Computed values

With DFT-r2SCAN, we obtain for calcium gold arsenide (Ca₈Au₃As₂) (Cmmm, orthorhombic) an electric field gradient Vzz at As of -0.76 ×10²¹ V/m², an EFG asymmetry parameter η at the As site of 0.52, a magnitude of the As quadrupole coupling constant of 5.71 MHz and a position of the highest-frequency peak in the arsenic NQR spectrum of 2.98 MHz. Calculations on lanthanum cobalt arsenide (LaCo₂As₂) (P4/nmm, tetragonal) with DFT-r2SCAN yield an electric field gradient Vzz at La of -0.74 ×10²¹ V/m², an EFG asymmetry parameter η at the La site of 0.00, a magnitude of the La quadrupole coupling constant of 3.68 MHz and a position of the highest-frequency peak in the lanthanum NQR spectrum of 0.788 MHz. Calculations on C₁₀H₄Br₂N₄S₄ (P2₁/c, monoclinic) with r²SCAN+rVV10 yield an electric field gradient Vzz at Br of 78.6 ×10²¹ V/m², an EFG asymmetry parameter η at the Br site of 0.05, a magnitude of the Br quadrupole coupling constant of 587 MHz and a position of the highest-frequency peak in the bromine NQR spectrum of 294 MHz. Calculations on Al₂Am₆SiS₁₄ (P3, trigonal) with DFT-r2SCAN yield an electric field gradient Vzz at Si of -0.53 ×10²¹ V/m² and an EFG asymmetry parameter η at the Si site of 0.00. Calculations on Li3Bi2ScS6 (C2/m) with DFT-r2SCAN yield an electric field gradient Vzz at Bi of 1.55 ×10²¹ V/m², an EFG asymmetry parameter η at the Bi site of 0.33, a magnitude of the Bi quadrupole coupling constant of 15.8 MHz, a position of the highest-frequency peak in the bismuth NQR spectrum of 2.61 MHz, an electric field gradient Vzz at Sc of -0.35 ×10²¹ V/m² and an EFG asymmetry parameter η at the Sc site of 0.62. Calculations on Ba2Sr2Au (P4/mmm) with DFT-r2SCAN yield an electric field gradient Vzz at Sr of -6.41 ×10²¹ V/m², an EFG asymmetry parameter η at the Sr site of 0.03, a magnitude of the Sr quadrupole coupling constant of 47.3 MHz and a position of the highest-frequency peak in the strontium NQR spectrum of 7.88 MHz. Calculations on Tl₃PaI₂Br₆ (C2/m, monoclinic) with r²SCAN+rVV10 yield an electric field gradient Vzz at I of 8.31 ×10²¹ V/m², an EFG asymmetry parameter η at the I site of 0.08, a magnitude of the I quadrupole coupling constant of 138 MHz and a position of the highest-frequency peak in the iodine NQR spectrum of 41.4 MHz. With r²SCAN+rVV10, we obtain for Ba₂PbAsP (P2₁/m, monoclinic) an electric field gradient Vzz at Pb of -33.5 ×10²¹ V/m², an EFG asymmetry parameter η at the Pb site of 0.14, an electric field gradient Vzz at As of -12.2 ×10²¹ V/m², an EFG asymmetry parameter η at the As site of 0.33, a magnitude of the As quadrupole coupling constant of 91.7 MHz and a position of the highest-frequency peak in the arsenic NQR spectrum of 46.7 MHz. With DFT-r2SCAN, we obtain for HfTi3N2 (C2/m) an electric field gradient Vzz at Hf of 3.58 ×10²¹ V/m², an EFG asymmetry parameter η at the Hf site of 0.68, a magnitude of the Hf quadrupole coupling constant of 292 MHz and a position of the highest-frequency peak in the hafnium NQR spectrum of 59.4 MHz. With r²SCAN+U, we obtain for Ba₂CaCuMn₂F₁₄ (C2/c, monoclinic) an electric field gradient Vzz at Mn of -6.42 ×10²¹ V/m², an EFG asymmetry parameter η at the Mn site of 0.41, a magnitude of the Mn quadrupole coupling constant of 51.2 MHz and a position of the highest-frequency peak in the manganese NQR spectrum of 14.9 MHz. With r²SCAN+rVV10, we obtain for potassium cerium indium selenide (KCeInSe₃) (P2₁/m, monoclinic) an electric field gradient Vzz at K of -1.52 ×10²¹ V/m², an EFG asymmetry parameter η at the K site of 0.90, a magnitude of the K quadrupole coupling constant of 2.22 MHz, a position of the highest-frequency peak in the potassium NQR spectrum of 1.25 MHz, an electric field gradient Vzz at In of -6.00 ×10²¹ V/m² and an EFG asymmetry parameter η at the In site of 0.80. Calculations on magnesium silver phosphide (MgAgP) (P6₃/mmc, hexagonal) with DFT-r2SCAN yield an electric field gradient Vzz at Mg of 0.24 ×10²¹ V/m², an EFG asymmetry parameter η at the Mg site of 0.00, a magnitude of the Mg quadrupole coupling constant of 1.14 MHz, a position of the highest-frequency peak in the magnesium NQR spectrum of 0.343 MHz, an electric field gradient Vzz at Ag of 15.5 ×10²¹ V/m² and an EFG asymmetry parameter η at the Ag site of 0.00. Calculations on AuAsF₆ (F4̄3m, cubic) with DFT-r2SCAN yield an electric field gradient Vzz at Au of 0.00 ×10²¹ V/m², an electric field gradient Vzz at As of 0.00 ×10²¹ V/m², an electric field gradient Vzz at F of 18.3 ×10²¹ V/m² and an EFG asymmetry parameter η at the F site of 0.31. Calculations on KNaPdTe2 (Cmc21) with r²SCAN+rVV10 yield an electric field gradient Vzz at K of 0.85 ×10²¹ V/m², an EFG asymmetry parameter η at the K site of 0.79, a magnitude of the K quadrupole coupling constant of 1.24 MHz, a position of the highest-frequency peak in the potassium NQR spectrum of 0.683 MHz, an electric field gradient Vzz at Na of -0.68 ×10²¹ V/m² and an EFG asymmetry parameter η at the Na site of 0.80. Calculations on intermetallic V₇W (R3̄m, rhombohedral) with DFT-r2SCAN yield an electric field gradient Vzz at W of -5.03 ×10²¹ V/m² and an EFG asymmetry parameter η at the W site of 0.00. With r²SCAN+rVV10, we obtain for C₄H₁₂Cl₄S₂Sn (P2₁/c, monoclinic) an electric field gradient Vzz at Sn of 2.31 ×10²¹ V/m², an EFG asymmetry parameter η at the Sn site of 0.13, an electric field gradient Vzz at S of -16.0 ×10²¹ V/m², an EFG asymmetry parameter η at the S site of 0.71, a magnitude of the S quadrupole coupling constant of 26.9 MHz and a position of the highest-frequency peak in the sulfur NQR spectrum of 14.5 MHz.